{"compound": "Mg2ZrIr3", "space_group": "No. 65", "method": "DFT-PBEsol", "mass density [g/cm^3]": 12.75, "energy relative to the most stable decomposition products [meV per atom]": 6, "density of states at the Fermi level [per eV per atom]": 0.27}
{"compound": "BiInS2", "space_group": "No. 2", "method": "DFT (r2SCAN)", "mass density [g/cm^3]": 5.86, "energy relative to the most stable decomposition products [meV per atom]": 125, "atomisation energy per atom [eV atom⁻¹]": 3.09}
{"compound": "Cd3Zn2Se4S", "space_group": "Imm2", "method": "r2SCAN+rVV10", "mass density [g/cm^3]": 5.38, "energy relative to the most stable decomposition products [meV per atom]": 26, "atomisation energy per atom [eV atom⁻¹]": 2.89}
{"compound": "Mg16Sn15GeO48", "space_group": "No. 146", "method": "r2SCANh", "mass density [g/cm^3]": 5.64, "energy relative to the most stable decomposition products [meV per atom]": 18}
{"compound": "SmCuSn", "space_group": "No. 186", "method": "DFT (r2SCAN)", "mass density [g/cm^3]": 8.21, "energy relative to the most stable decomposition products [meV per atom]": 12, "density of states at the Fermi level [per eV per atom]": 0.13}
{"compound": "Sc2Ge2O7", "space_group": "Fd-3m", "method": "DFT (r2SCAN)", "mass density [g/cm^3]": 5.19, "energy relative to the most stable decomposition products [meV per atom]": -10, "atomisation energy per atom [eV atom⁻¹]": 5.99}
{"compound": "Hf2Ta2VAlC4", "space_group": "No. 194", "method": "DFT (r2SCAN)", "mass density [g/cm^3]": 11.08, "energy relative to the most stable decomposition products [meV per atom]": 152, "atomisation energy per atom [eV atom⁻¹]": 7.42, "density of states at the Fermi level [per eV per atom]": 0.37}
{"compound": "SrCrF4", "space_group": "I4/mcm", "method": "DFT (r2SCAN)", "mass density [g/cm^3]": 4.07, "energy relative to the most stable decomposition products [meV per atom]": 14, "atomisation energy per atom [eV atom⁻¹]": 4.97, "measured": "SrCrF4 (I-4c2): density = 4.07 g/cm³ (X-ray density, X-ray diffraction)"}
{"compound": "MgZn2Te3", "space_group": "Cc", "method": "r2SCAN+rVV10", "mass density [g/cm^3]": 4.99, "energy relative to the most stable decomposition products [meV per atom]": 15, "atomisation energy per atom [eV atom⁻¹]": 2.80}
{"compound": "Sc8Si7O24(AsO4)", "space_group": "No. 8", "method": "r2SCAN0", "mass density [g/cm^3]": 3.53, "energy relative to the most stable decomposition products [meV per atom]": 57}
{"compound": "Mg2VO4Br", "space_group": "No. 57", "method": "DFT (r2SCAN)", "mass density [g/cm^3]": 3.26, "energy relative to the most stable decomposition products [meV per atom]": 40, "atomisation energy per atom [eV atom⁻¹]": 5.19}
{"compound": "Ga2MoO6", "space_group": "P42/mnm", "method": "r2SCAN+U+rVV10", "mass density [g/cm^3]": 5.97, "energy relative to the most stable decomposition products [meV per atom]": 46}
{"compound": "Rb2Cu2ThSe4", "space_group": "No. 12", "method": "DFT (r2SCAN)", "mass density [g/cm^3]": 5.73, "energy relative to the most stable decomposition products [meV per atom]": 0, "atomisation energy per atom [eV atom⁻¹]": 4.13}
{"compound": "CoOs3", "space_group": "P63/mmc", "method": "DFT (r2SCAN)", "mass density [g/cm^3]": 20.01, "energy relative to the most stable decomposition products [meV per atom]": 129, "atomisation energy per atom [eV atom⁻¹]": 7.14, "density of states at the Fermi level [per eV per atom]": 0.71}
{"compound": "Ba2OTe", "space_group": "No. 129", "method": "DFT (r2SCAN)", "mass density [g/cm^3]": 5.37, "energy relative to the most stable decomposition products [meV per atom]": -46, "atomisation energy per atom [eV atom⁻¹]": 4.78}
{"compound": "ScPd5Sn", "space_group": "No. 123", "method": "r2SCAN+rVV10", "mass density [g/cm^3]": 9.77, "energy relative to the most stable decomposition products [meV per atom]": 24, "atomisation energy per atom [eV atom⁻¹]": 4.98, "density of states at the Fermi level [per eV per atom]": 0.21}
{"compound": "Sc2MgN", "space_group": "P63/mmc", "method": "DFT (LDA)", "mass density [g/cm^3]": 3.15, "energy relative to the most stable decomposition products [meV per atom]": 28, "density of states at the Fermi level [per eV per atom]": 1.00}
{"compound": "FeIn17Mo3O36", "space_group": "P1", "method": "DFT (r2SCAN)", "mass density [g/cm^3]": 6.84, "energy relative to the most stable decomposition products [meV per atom]": 39, "atomisation energy per atom [eV atom⁻¹]": 4.75}
{"compound": "In2TeS4", "space_group": "P42/mcm", "method": "DFT (r2SCAN)", "mass density [g/cm^3]": 4.03, "energy relative to the most stable decomposition products [meV per atom]": 57, "atomisation energy per atom [eV atom⁻¹]": 3.19}
{"compound": "Mg2Ni4C", "space_group": "No. 139", "method": "DFT (r2SCAN)", "mass density [g/cm^3]": 5.38, "energy relative to the most stable decomposition products [meV per atom]": 230, "atomisation energy per atom [eV atom⁻¹]": 4.17, "density of states at the Fermi level [per eV per atom]": 0.55}
{"compound": "rock-salt scandium bismuthide", "space_group": "No. 225", "method": "DFT (r2SCAN)", "mass density [g/cm^3]": 7.77, "atomisation energy per atom [eV atom⁻¹]": 4.00, "density of states at the Fermi level [per eV per atom]": 0.154}
{"compound": "ZrCuSiAs-type LaZnAsO", "method": "r2SCAN+rVV10", "mass density [g/cm^3]": 6.54, "energy relative to the most stable decomposition products [meV per atom]": -135, "atomisation energy per atom [eV atom⁻¹]": 5.06}
{"compound": "GdZnAl", "space_group": "No. 194", "method": "r2SCAN+rVV10", "mass density [g/cm^3]": 6.66, "energy relative to the most stable decomposition products [meV per atom]": 16, "atomisation energy per atom [eV atom⁻¹]": 3.71, "density of states at the Fermi level [per eV per atom]": 0.43}
{"compound": "scheelite-type strontium molybdate", "space_group": "No. 88", "method": "DFT (r2SCAN)", "mass density [g/cm^3]": 4.68, "energy relative to the most stable decomposition products [meV per atom]": -254, "atomisation energy per atom [eV atom⁻¹]": 5.89, "measured": "density = 4.662 g/cm³ (scheelite)"}
{"compound": "LaTaN3", "space_group": "Imma", "method": "DFT (r2SCAN)", "mass density [g/cm^3]": 8.94, "energy relative to the most stable decomposition products [meV per atom]": 129, "atomisation energy per atom [eV atom⁻¹]": 6.55, "density of states at the Fermi level [per eV per atom]": 0.36}
{"compound": "PrAuIn", "space_group": "No. 189", "method": "DFT (r2SCAN)", "mass density [g/cm^3]": 10.13, "energy relative to the most stable decomposition products [meV per atom]": -61, "density of states at the Fermi level [per eV per atom]": 0.48}
{"compound": "double perovskite cesium sodium yttrium fluoride", "method": "DFT (r2SCAN)", "mass density [g/cm^3]": 4.44, "energy relative to the most stable decomposition products [meV per atom]": -24, "atomisation energy per atom [eV atom⁻¹]": 4.79}
{"compound": "NiFe2O4 (nickel ferrite)", "space_group": "No. 91", "method": "r2SCAN+U", "mass density [g/cm^3]": 5.34, "measured": "NiFe2O4 (spinel, Fd-3m): density = 5.38 g/cm³ (298 K)"}
{"compound": "NaMn4N4", "space_group": "No. 87", "method": "DFT (r2SCAN)", "mass density [g/cm^3]": 5.09, "atomisation energy per atom [eV atom⁻¹]": 4.20, "density of states at the Fermi level [per eV per atom]": 0.339}
{"compound": "2H-tungsten disulfide", "method": "r2SCAN+D4", "mass density [g/cm^3]": 7.53, "energy relative to the most stable decomposition products [meV per atom]": -921, "measured": "density = 7.73 g/cm³"}
{"compound": "Sc6Sb5Se", "space_group": "No. 12", "method": "r2SCAN+rVV10", "mass density [g/cm^3]": 5.45, "energy relative to the most stable decomposition products [meV per atom]": 2, "atomisation energy per atom [eV atom⁻¹]": 4.75, "density of states at the Fermi level [per eV per atom]": 0.23}
{"compound": "NaHf4N5", "space_group": "No. 87", "method": "DFT (r2SCAN)", "mass density [g/cm^3]": 11.57, "energy relative to the most stable decomposition products [meV per atom]": 21, "atomisation energy per atom [eV atom⁻¹]": 6.79, "density of states at the Fermi level [per eV per atom]": 0.20}